{"compound": "RbH4VO2F4", "space_group": "C2/c, #15", "system": "neutral vacant fluorine site (site 2 of 2), simulation box of 24 atoms", "method": "DFT-PBEsol", "total spin moment per cell [μ_B]": 5, "largest atomic spin magnetic moment [μ_B]": 2.003}
{"compound": "BaLa2S4", "space_group": "Cmcm", "system": "neutral S vacancy (next to 3 La), 28-atom cell", "method": "DFT-PBEsol", "remark": "doubtful: the moment doesn't fit the electron count, so bands are partly filled on this k-mesh", "total spin moment per cell [μ_B]": 1.111, "largest atomic spin magnetic moment [μ_B]": 0.068}
{"compound": "full-Heusler ZrFe2Si", "system": "neutral vacant zirconium site, simulation box of 32 atoms", "method": "AM05", "remark": "doubtful: the moment doesn't fit the electron count, so bands are partly filled on this k-mesh", "total spin moment per cell [μ_B]": 17.87, "largest atomic spin magnetic moment [μ_B]": 1.978}
{"compound": "Sc4C3", "space_group": "I-43d", "system": "Fe substituting for Sc, 1 in 16", "method": "TASK", "remark": "doubtful: the moment doesn't fit the electron count, so bands are partly filled on this k-mesh", "total spin moment per cell [μ_B]": 4.852, "largest atomic spin magnetic moment [μ_B]": 3.196}
{"compound": "ordered GaAs0.875Sb0.125", "space_group": "Pm, #6", "system": "neutral vacant gallium site (site 2 of 8), simulation box of 32 atoms", "method": "DFT-r2SCAN", "remark": "doubtful: the moment doesn't fit the electron count, so bands are partly filled on this k-mesh", "total spin moment per cell [μ_B]": 0.782, "largest atomic spin magnetic moment [μ_B]": 0.115}
{"compound": "CuCNS", "space_group": "P63mc", "system": "Zr substituting for Cu, 1 in 8", "method": "optPBE-vdW", "total spin moment per cell [μ_B]": 3.001, "largest atomic spin magnetic moment [μ_B]": 1.211}
{"compound": "kesterite-type CZGS", "system": "cadmium replacing germanium, substituted fraction x = 1/4", "method": "AM05", "remark": "doubtful: the moment doesn't fit the electron count, so bands are partly filled on this k-mesh", "total spin moment per cell [μ_B]": 0.588, "largest atomic spin magnetic moment [μ_B]": 0.038}
{"compound": "Li2BF5", "space_group": "Fddd, #70", "system": "silicon replacing boron, substituted fraction x = 1/4", "method": "DFT-PBEsol", "remark": "doubtful: it relaxed to a cell whose proportions differ from the given one's by over 8%", "total spin moment per cell [μ_B]": 1, "largest atomic spin magnetic moment [μ_B]": 0.113}
{"compound": "α-lanthanum metaborate", "system": "hydrogen replacing oxygen (site 1 of 3), substituted fraction x = 1/36", "method": "DFT-PBEsol", "total spin moment per cell [μ_B]": 1, "largest atomic spin magnetic moment [μ_B]": 0.123}
{"compound": "ordered In0.75Ga0.125Al0.125N", "space_group": "Cm, #8", "system": "neutral vacant indium site (site 2 of 6), simulation box of 32 atoms", "method": "DFT-r2SCAN", "total spin moment per cell [μ_B]": 3, "largest atomic spin magnetic moment [μ_B]": 0.695}
{"compound": "barium hexafluoroplumbate", "space_group": "R-3m, #166", "system": "neutral interstitial hydrogen, simulation box of 24 atoms", "method": "DFT-r2SCAN", "total spin moment per cell [μ_B]": 1, "largest atomic spin magnetic moment [μ_B]": 0.201}
{"compound": "digallium pentatelluride", "space_group": "I4/m, #87", "system": "scandium replacing tellurium (3-fold site), substituted fraction x = 1/20", "method": "HLE16", "total spin moment per cell [μ_B]": 1, "largest atomic spin magnetic moment [μ_B]": 0.366}